Computed values

Na$_{3}$AuO$_{2}$ [Ibam] was studied in r2SCAN, where its heat of formation equals -1.20 eV per atom. Within r2SCAN, YNb2Pd9 [P4/mmm] is found to have a heat of formation of -0.53 eV per atom. Within r2SCAN, RbK(OH)Cl [P2$_{1}$/m] is found to have a heat of formation of -1.74 eV per atom. Within r2SCAN, Nb$_{4}$Co$_{2}$C [Fd$\bar{3}$m] is found to have a heat of formation of -0.30 eV per atom.